DFT results

| compound | space group | system | functional | remark | result |
|---|---|---|---|---|---|
| Si3C2 | I-4m2 | - | hybrid DFT (HSE06) | - | electronic density of states near the Fermi level (within about 0.2 eV) 0.260 states/eV per atom |
| CoMn7 | Fm-3m | - | DFT-LDA | not the ground state; doubtful | electronic density of states near the Fermi level (within about 0.2 eV) 1.450 states/eV per atom |
| AgCuCl6 | R-3, No. 148 | at 1.5 GPa | DFT (PBEsol) | - | electronic density of states near the Fermi level (within about 0.2 eV) 0.874 states/eV per atom |
| Mn2CoPb3 | Cmmm, No. 65 | at the lattice parameters of Mn2CoSn3 | AM05 | - | electronic density of states near the Fermi level (within about 0.2 eV) 0.848 states/eV per atom; spin polarisation in the vicinity of the Fermi level -45.32 %; highest spin magnetic moment among all atomic sites 2.217 μ_B |